Simulation summary

## ordered Hf0.5Zr0.5N (space group No. 187)
PBEsol results
bulk modulus B: 272 GPa